DFT results

Formula & Space group & Theory & Compression modulus [GPa] \\
\hline
NaC$_4$ & Immm & r2SCAN & 71 \\